DFT results

1. Cs4BeP2 in R-3m: r2SCAN+rVV10, Reuss's bound at 300 K Reuss bulk modulus at 300 K from dispersion-corrected r2SCAN 15 GPa
2. NaTlTe in P4/nmm: r2SCAN+rVV10, Reuss's bound at 300 K Reuss bulk modulus at 300 K from dispersion-corrected r2SCAN 19.7 GPa
3. KAgTe in P4/nmm, no. 129: r2SCAN+rVV10, Reuss's bound at 300 K Reuss bulk modulus at 300 K from dispersion-corrected r2SCAN 24.5 GPa